Simulation summary

| Crystal | Symmetry | Functional | Remark | Enthalpy of mixing ΔH$_{mix}$ from the P4/mmm end members Rh$_3$CuAl$_2$ and Rh$_3$NiAl$_2$ [meV atom⁻¹] |
|---|---|---|---|---|
| Rh$_6$CuNiAl$_4$ | I4/mmm | LDA | doubtful: it includes the strain energy of another functional's geometry | 0.272 |